{"compound": "anosovite-type Ta3N5", "system": "boron replacing nitrogen, Wyckoff 4c, CN = 4 (Ta), d_avg = 2.14 Å", "method": "HSE06 hybrid DFT", "B–N nearest-neighbour bond length for charge 0 [angstrom]": 1.44, "off-center displacement of B (charge state 0) [angstrom]": 2.20, "B–Ta nearest-neighbour bond length for charge -2 [angstrom]": 2.09, "off-center displacement of B (charge state -2) [angstrom]": 0.05}